formula  symmetry  system  functional  remark  total spin moment m_s of the cell [μ_B]  max. atomic spin moment m_s [μ_B]
Ba5Bi2O2  No. 123  selenium substituting for bismuth (Se_Bi) (12-fold site), 1 in 8  DFT-PBEsol  doubtful: the moment doesn't fit the electron count, so bands are partly filled on this k-mesh  0.524  0.008